First-principles data

r2SCAN+D3(BJ) run on GeH3BCl5PSi in P21/m, under an applied pressure of 1 GPa (remark: doubtful) finished: hole effective mass (harmonic mean over directions) = 1.784 mₑ
DFT-PBEsol run on Sn3Ge2SiN8 in R3m, uniaxial strain ∥ [1-100]: -0.5% finished: hole effective mass (harmonic mean over directions) = 0.646 mₑ, total energy per atom referenced to zero strain = 0.380 meV/atom, stress along the uniaxial loading direction (positive for tension) = -1.803 GPa
DFT-r2SCAN run on CsInMo2O8 in P-3m1, +2.4% uniaxial strain along [11-20], other dimensions held (remark: doubtful) finished: hole effective mass (harmonic mean over directions) = 3.500 mₑ
DFT-r2SCAN run on Cd5ZnS2Te4 in Cm finished: hole effective mass (harmonic mean over directions) = 0.247 mₑ
GFN1-xTB (tight binding) run on ordered W0.75Mo0.25S2 in Imm2, under an applied pressure of 2 GPa finished: hole effective mass (harmonic mean over directions) = 0.685 mₑ
r2SCAN+D3(BJ) run on C14H16Cl2N2O6 in P-1, -2.4% (100) biaxial strain finished: hole effective mass (harmonic mean over directions) = 4.491 mₑ
DFT-PBEsol run on MgZnSi2P4O16 in C2/m finished: hole effective mass (harmonic mean over directions) = 1.655 mₑ
DFT-PBEsol run on SrNb2O6 in P-31m (remark: doubtful) finished: hole effective mass (harmonic mean over directions) = 3.454 mₑ
SOGGA11 run on KSeO2F in P21/m finished: hole effective mass (harmonic mean over directions) = 3.361 mₑ
DFT-PBEsol run on Sc2SSe2 in Immm finished: hole effective mass (harmonic mean over directions) = 0.292 mₑ
BEEF-vdW run on Rb3NbO4 in I-42m finished: hole effective mass (harmonic mean over directions) = 4.624 mₑ, polycrystalline shear modulus in the Voigt-Reuss-Hill approximation = 7.49 GPa, polycrystalline Young's modulus (Hill) = 20.56 GPa, c11 = 37.38 GPa, c12 = 19.88 GPa
r2SCAN+D4 run on C8H10N14O4 in P-1, ε_biax = +2% in the (001) plane, all other strains zero finished: hole effective mass (harmonic mean over directions) = 2.119 mₑ
DFT-PBEsol run on BeAg2TiTe4 in Ama2 finished: hole effective mass (harmonic mean over directions) = 0.640 mₑ
DFT-r2SCAN run on Al8C2S7O in Cm, +0.75% (010) biaxial strain (remark: doubtful) finished: hole effective mass (harmonic mean over directions) = 1.145 mₑ
TASK run on Ba3MgTa2S9 in P-3m1 finished: hole effective mass (harmonic mean over directions) = 0.615 mₑ
DFT (LDA) run on scheelite zirconium germanate (remark: doubtful) finished: hole effective mass (harmonic mean over directions) = 1.464 mₑ